Calculated properties

compound	symmetry	system	method	remark	result
free-standing (101) slab of tetragonal (P42/nmc) HfO2 with 5 cation layers	-	indices based on a 3.6 × 3.6 × 5.2 Å unit cell, +3% in-plane biaxial strain, no adsorbates, symmetry imposed	one-shot HSE06 on r2SCAN+rVV10 orbitals and geometries	not checked against measurements	energy of the corresponding bulk at the same strain with respect to unstrained monoclinic (P21/c) bulk 189.0 meV per cation
SiO2 (amorphous, Si-CH3 coverage 4.1 nm⁻²)	-	O atom (in C2H4O2; bonded to H and C; donating an H bond to O) of reacted acetic acid (turned into C3H7O2 (with CH3 from the slab, on Si)), 0.69 nm⁻² coverage	r2SCAN+rVV10	one small patch, and a learned potential made the glass; other products may be lower	oxygen–hydrogen bond length 0.97 Å; oxygen–carbon bond length 1.40 Å; H···O hydrogen-bond length (as donor) 1.90 Å; perpendicular height above the outermost heavy atom of the adsorbate-free substrate -1.2 Å
clean ruthenium (0001) surface	-	pivalic acid adsorbed, 1.01 nm² supercell	transition-state theory on r2SCAN+rVV10	-	Arrhenius E_des for intact molecular desorption at 250 °C 1.21 eV; log10 of the pre-exponential factor for molecular desorption in s⁻¹ at 250 °C 17.4; log10 of the molecular desorption rate constant in s⁻¹ at 150 °C 3.0; log10 of the molecular desorption rate constant in s⁻¹ at 250 °C 5.8; log10 of the molecular desorption rate constant in s⁻¹ at 350 °C 7.6; log10 of the molecular desorption rate constant in s⁻¹ at 450 °C 8.9
HfZrO4	Pc	F on O's site, polar orthorhombic phase, Hf and Zr in alternate (001) planes, charge -1, on the O site with 2 Zr at 2.03 to 2.16 Å and 1 Hf at 2.13 Å, atom: O with 2 Zr at 2.08 to 2.21 Å, 2 Hf at 2.10 to 2.61 Å, 1 F at 2.44 Å and 2 O at 2.49 to 2.57 Å, 2.4 Å from the defect	DFT-r2SCAN	-	QTAIM atomic charge of O in the ground state -1.36 e; defect-induced change in the Bader charge on oxygen -0.04 e
clean copper (111) surface	-	(cyclopentadienyl)tris(dimethylamido)hafnium adsorbed on a full inhibitor layer of diethyl sulfide (bound by Et2S → C4H9S* + ½ H2; 2.7 per nm²), 1.48 nm² supercell	rev-vdW-DF2//r2SCAN+rVV10	not checked against measurements	adsorption energy of the intact molecule, negative when bound -0.65 eV
4H-silicon carbide	-	O_i–O_i pair, 4H polytype, charge -1, spin 1/2, about C1 symmetry, nucleus: C with 4 Si at 1.84 to 2.00 Å and 1 O at 2.10 Å, with the most spin	PBEsol on HSE06 geometries	this charge is never the stable one	carbon-13 contact hyperfine coupling 62.4 MHz; b(¹³C) (where A∥ = a + 2b) 31.2 MHz; Voronoi spin population of the atom 0.309 electrons
beta-silicon nitride	P63/m	C_Si–Mg_Si pair, charge -2, C1 symmetry, local vibrational mode: the 2nd highest of 3 found about its light atoms	HSE06 at r2SCAN's lattice	further local modes may be missing	harmonic wavenumber ν̃ 1219 1/cm
c-boron arsenide	-	Cr_B, q = +1, 2 unpaired spins	HSE06 (partly with r2SCAN force constants) + T-matrix	not checked against measurements; leaves out scattering by the defect's spin or reorientation; from a small supercell, whose images affect the defect strongly	frequency of resonant phonon scattering 2.7 THz